{"compound": "trigonal YOF", "system": "Ba substitutional on Y", "method": "r2SCAN", "net atomic charge of Ba from Bader analysis, defect charge state +1 [e]": 1.61, "net atomic charge of Ba from Bader analysis, defect charge state -1 [e]": 1.58}